Computed values

[LAK on r²SCAN geometries] amorphous InGaZnO₄ with a low mass density of 5.53 g cm⁻³, O atom (bonded to 1 Ga and 2 Zn; 3.61 Å from the defect) at an O vacancy (charge +2; the missing O was bonded to 2 In and 1 Ga; nearest metals In at 2.1 Å, In at 2.5 Å, Ga at 2.6 Å, Ga at 3.2 Å and Zn at 3.6 Å) (remark: such values missed their lab check; a learned potential made the glass; includes a lasting rearrangement of the glass): nuclear quadrupole coupling constant C_Q of ¹⁷O = 5.14 MHz